DFT results

crystal & case & functional & remark & log10(k/s⁻¹) from the adsorbed state at 300 °C & log10(k/s⁻¹) from the adsorbed state at 400 °C \\
\hline
α-quartz SiO$_2$(0001) terminated by geminal silanols at 9.7 per nm² & reaction O-H* + InMe3 → O-InMe2* + CH4 (first ligand exchange), 1.44 nm² slab cell & transition-state theory on ωB97M-V//r2SCAN+rVV10 & r2SCAN+rVV10 missed its lab check on barriers & 7.1 & 7.8 \\